DFT results

the monoclinic Ti-Ta-W-Mo compound TiTa2W2Mo4 (100) surface (C2/m) (12.8 Å slab) was studied in PBEsol, where its density of electronic states g(E) within roughly 0.2 eV on either side of the Fermi level equals 0.767 states/eV per atom.

Within HSE06, a thin film exposing the (010) face of Hf2S3 (hafnium sulfide) (~11 Å thick) is found to have a density of electronic states g(E) within roughly 0.2 eV on either side of the Fermi level of 0.322 states/eV per atom.

Mg2IrSi2 (P4/mbm) was studied in HSE12s+SOC, where its density of electronic states g(E) within roughly 0.2 eV on either side of the Fermi level equals 0.121 states/eV per atom.

Within PBEsol, the tetragonal Ti-Cr compound Ti2Cr (101) surface (I4/mmm) (8.7 Å slab) is found to have a density of electronic states g(E) within roughly 0.2 eV on either side of the Fermi level of 1.698 states/eV per atom.

Within PBEsol, the hexagonal Co-Ni-Cu compound CoNiCu2 (11-20) surface (P-6m2) (6.2 Å slab) is found to have a density of electronic states g(E) within roughly 0.2 eV on either side of the Fermi level of 1.029 states/eV per atom, a DOS spin polarization near EF of -62.83 % and a maximum local spin moment of 1.842 Bohr magnetons.

Within r2SCAN+D3(BJ)-ATM, a free-standing 2D crystal of trigonal Li2RuBr6 (lithium ruthenium bromide) (P-31m) (2L) (remark: doubtful: the run may have ended in a false, metastable or unconverged electronic or spin state) is found to have a density of electronic states g(E) within roughly 0.2 eV on either side of the Fermi level of 0.487 states/eV per atom.

Within HSE06, tetragonal V-Ni compound VNi (P4/nmm) is found to have a density of electronic states g(E) within roughly 0.2 eV on either side of the Fermi level of 0.456 states/eV per atom and a Fermi-surface average of vF of 4.543 10⁵ m/s.

Within PBEsol, the tetragonal Zr-Co-Pt compound Zr4CoPt (101) surface (P4/mcc) (6.2 Å slab) is found to have a density of electronic states g(E) within roughly 0.2 eV on either side of the Fermi level of 1.205 states/eV per atom.